Calculations on the (111) surface of Ca2RuH6 in Fm-3m (8.2 Å film) with DFT-HSE06 yield an ionisation energy of 4.75 eV.
With DFT-PBEsol, we obtain for a (101) film of CaCl2 (about 14 Å thick, with I for the outermost Cl) an ionisation energy of 6.46 eV.
With DFT-r2SCAN, we obtain for hexagonal FSeY (10-10) in P6$_3$/mmc, hexagonal (10.5 Å film) an ionisation energy of 6.57 eV.
Calculations on hexagonal CaSiZn (11-20) in P6$_3$/mmc, hexagonal (8.4 Å film) with DFT-r2SCAN yield an ionisation energy of 3.77 eV.
Calculations on trigonal Cl$_6$CsHgTl (11-20) in P312, trigonal (3.4 Å film) with DFT-HSE06 yield an ionisation energy of 8.21 eV.
With HLE16, we obtain for monoclinic Ge$_2$Lu$_2$O$_7$ (110) in C2/m, monoclinic (16.1 Å film) an ionisation energy of 8.28 eV.
With DFT-r2SCAN, we obtain for the (100) surface of Ba2MgAsSb in Cmc21 (7.1 Å film) an ionisation energy of 3.54 eV.
With HSE12, we obtain for rhombohedral CoF$_6$Sn (10-10) in R-3, rhombohedral (7.6 Å film) an ionisation energy of 8.79 eV.
Calculations on a 2D sheet of ordered PtS$_{0.75}$Se$_{1.25}$ with HISS (remark: doubtful) yield an ionisation energy of 6.39 eV.
Calculations on the (110) surface of Y2NiF8 in C2/m (11.0 Å film) with SOGGA yield an ionisation energy of 5.42 eV.
Calculations on monoclinic BiCaClO$_2$ (010) in P2$_1$/m, monoclinic (10.2 Å film) with DFT (LDA) yield an ionisation energy of 5.86 eV.
Calculations on cotunnite-type Cl$_2$Eu (010) (4.4 Å film) with DFT-PBEsol yield an ionisation energy of 3.58 eV.